- monoclinic HfO2 in P21/c, Ni on Hf's site, charge 0, spin 1, about C1 symmetry: HSE06 (remark: the ground state is unsure) spin population summed over all Hf atoms -0.01 electrons, spin population summed over all Ni atoms 1.02 electrons, spin population summed over all O atoms 0.99 electrons